InGaZnO4 in the amorphous state, Ga atom (bonded to 5 O; 3.17 Å from the defect) at an O vacancy (charge +2; the missing O was bonded to 2 In, 1 Ga and 1 Zn; nearest metals In at 2.3 Å, In at 2.3 Å, Zn at 2.5 Å, Ga at 2.9 Å and Ga at 3.2 Å)
functional: r2SCAN meta-GGA
remark: not checked against measurements; a learned potential made the glass; without the cell's charged background, about 0.2 eV higher per unit of positive charge; with the core hole its sign may differ
initial-state Ga 1s binding energy relative to the average for gallium in the defect-free film: 0.45 eV
defect-induced initial-state shift in the Ga 1s binding energy of the same atom: 0.12 eV